Calculated properties

Sb (space group R-3m), started as P21/m
functional: PBE
remark: doubtful: it includes the strain energy of another functional's geometry
energy relative to the R-3m structure: 51.37 meV/atom

NiAs-type titanium monosulfide
functional: BLYP
remark: doubtful: it includes the strain energy of another functional's geometry
energy relative to the R-3m structure: -52.44 meV/atom

O2-lithium cobalt oxide (space group #186)
functional: PBEsol
energy relative to the R-3m structure: 18.13 meV/atom

orthorhombic GaInN2 (space group #33)
functional: GFN1-xTB (tight binding)
energy relative to the R-3m structure: -259.9 meV/atom

wurtzite SiGe
functional: Tersoff (force field)
energy relative to the R-3m structure: -2.52 meV/atom

hexagonal PbC (space group #187)
functional: PET-MAD-S 1.6 (machine-learned potential)
energy relative to the R-3m structure: 1052 meV/atom

tetragonal HZO (HfZrO4) (space group #88)
functional: PBE
remark: doubtful: it includes the strain energy of another functional's geometry
energy relative to the R-3m structure: -33.59 meV/atom

CuPt-ordered GaInSb2 (space group #160)
functional: LAK
remark: doubtful: it includes the strain energy of another functional's geometry
energy relative to the R-3m structure: -377.7 meV/atom

CaGa2 (space group P6/mmm), started as P6/mmm
functional: LDA
remark: doubtful: it includes the strain energy of another functional's geometry
energy relative to the R-3m structure: -171.4 meV/atom

orthorhombic ZnMg3O4 (space group #65)
functional: PET-OMat-S+D3(BJ) (machine-learned potential)
energy relative to the R-3m structure: -1.94 meV/atom

NiFe (space group Pm-3m)
functional: LDA (VWN)
remark: doubtful: it includes the strain energy of another functional's geometry
energy relative to the R-3m structure: 78.41 meV/atom

orthorhombic AlScN2 (space group #33)
functional: LDA
remark: doubtful: it relaxed to a cell whose proportions differ from the given one's by over 8%
energy relative to the R-3m structure: 65.70 meV/atom